Computed values

* SiO₂ in non-crystalline form, one Xe atom, passing through a ring of 9 Si and 9 O at one periodic cell's bottleneck, centred 2.59 Å from the nearest atom of the undisturbed structure, closest contact 2.93 Å between Xe of the gas and O of the glass: rev-vdW-DF2 on r2SCAN+rVV10 geometries (remark: not checked against measurements; a learned potential made the glass) E_a for permeation (highest transition state on the easiest route through the glass vs. the free gas) 0.82 eV, activation energy for diffusion, from the most stable site to the top of the easiest path through the glass 1.20 eV
* porous carbon-doped oxide (SiCOH) with a methyl-to-silicon ratio of 2:3 (Si₂₇C₁₈O₄₅H₅₄ supercell), one NH3 molecule: r2SCAN on r2SCAN+rVV10 geometries (remark: not checked against measurements; the glass is a bond-switching model; in some cells what the saddle joins is unconfirmed, or one of the path's saddles is unconfirmed, so the barrier may be too low, or a lower path may be missing, or the top is approximate, as no saddle converged) median permeation barrier over 5 cells (highest point on the lowest-barrier path through the glass, relative to the free gas) -0.12 eV, median diffusion activation energy E_D (5 cells, maximum along the most favourable pathway through the glass, measured from the most stable site) 0.17 eV